DFT results

B2AlIn5Sb4As4 in Imm2 was studied in PET-OMat-S (machine-learned potential), where its volume equals 27 Å³/atom. orthorhombic TiMnSb in Pnma was studied in PET-OMat-S (machine-learned potential), where its lowest optical phonon at the zone centre (negative if imaginary) equals 63.60 cm⁻¹.